Computed values

| Compound | Case | Functional | Remark | ⁶⁷Zn quadrupole coupling constant (C_Q) [MHz] |
|---|---|---|---|---|
| reduced-density amorphous InGaZnO4 (ρ = 5.24 g cm⁻³) | Zn atom (bonded to 4 O; 3.52 Å from the defect) at an O vacancy holding one H (charge +1; as H on metal; the missing O was bonded to 1 In, 2 Ga and 1 Zn; nearest metals Ga at 2.0 Å, Ga at 2.0 Å, Zn at 2.1 Å, In at 2.4 Å and Zn at 3.7 Å) | LAK on r2SCAN geometries | such values missed their lab check; a learned potential made the glass; the structure isn't a minimum in HSE06 | 19.9 |